Simulation summary

With r2SCAN+rVV10, we obtain for Sr8Bi5I (I-4, no. 82) a shear modulus of 19 GPa and a Young's modulus of 48 GPa. With r²SCAN, we obtain for Sc2CuAl3 (R-3m, no. 166) a surface energy of the lowest termination of the easiest face of 1.42 J/m². Calculations on Sr3Ta4O12 (Im-3) with r²SCAN yield a shear modulus of 111 GPa and a Young's modulus of 280 GPa. Calculations on Ti5In2 (C2/m, no. 12) with r²SCAN yield a bulk modulus of 102 GPa. With r2SCAN with spin-orbit coupling, by independent particles and with the shift to HSE06's gap, at 589 nm, we obtain for Pb7ZnTi8O24 (Pm-3m, no. 221) (gap: HSE06, wavelength: 589, thickness: 500) a refractive index at 589 nm, if that lies below the direct gap with spin-orbit coupling of 2.83 and a birefringence at 589 nm, if that lies below the direct gap with spin-orbit coupling of 0.000. With r2SCAN+rVV10, we obtain for a (100)-oriented surface of La5Zn2O2 (Ima2, no. 46) a surface energy of 0.92 J/m². With r²SCAN, we obtain for Y7Pd8PtBi8 (R3m, no. 160) a net magnetic moment of 0.00 μB per atom. With r²SCAN, we obtain for a (112)-oriented surface of TaZn2Ga (P4/mmm, no. 123) a surface energy of 1.81 J/m². Calculations on W3Mn20C6 (R-3m) with r²SCAN (remark: the magnetic order is undecided) yield a net magnetic moment of 0.00 μB per atom. Calculations on In8Al(AsF6)7F6 (R-3) with HISS yield a calculated band gap by HISS of 2.52 eV. Calculations on MgNi (Pm-3m, no. 221) with r²SCAN yield a surface energy of the lowest termination of the easiest face of 1.04 J/m² and a work function of the lowest termination of the easiest face of 3.34 eV. Calculations on VFe3Al2 (Cmmm) with r²SCAN yield a surface energy of the lowest termination of the easiest face of 1.68 J/m². Calculations on Cd2Sn2SbAs3 (C2, no. 5) with r2SCAN+rVV10 yield a density of 5.69 g/cm³, an energy above competing phases of 11 meV/atom and a cohesive energy of 2.82 eV/atom. Calculations on a (201)-oriented surface of ZrTi3N4 (Cmmm, no. 65) with the study of adsorption in HSE06+D4 (starting from r2SCAN's structures) yield an adsorption energy of H by HSE06+D4 of -0.20 eV, an adsorption energy of Cl by HSE06+D4 of -2.37 eV and an adsorption energy of H less that of Cl by HSE06+D4 of 2.17 eV. With r2SCAN+rVV10, we obtain for RbTbSe2 (R-3m, no. 166) a bulk modulus of 42 GPa. With rev-vdW-DF2, we obtain for tetradymite (Bi2Te2S) (R-3m) a density of 7.36 g/cm³ and an energy above competing phases of -14 meV/atom. In experiments on it, the density is 7.3 g/cm³ (tetradymite, natural mineral).